Simulation summary

r²SCAN run on amorphous NiSi (atomic ratio Ni:Si = 84:16) (remark: a learned potential made the glass) finished: density ρ = 8.308 g cm⁻³, ⟨CN⟩ = 12.1, mean nearest-neighbour bond distance = 2.458 Å, formation energy per atom = -0.143 eV/atom
r²SCAN run on amorphous CoNbSi (atomic ratio Co:Nb:Si = 73:16:11) (remark: a learned potential made the glass) finished: density ρ = 8.441 g cm⁻³, ⟨CN⟩ = 12.4, mean nearest-neighbour bond distance = 2.578 Å, formation energy per atom = -0.0418 eV/atom